DFT results

Cu2InGaO4 (P-3m1) | PBEsol | C33: 413.9 GPa | C44: 22.59 GPa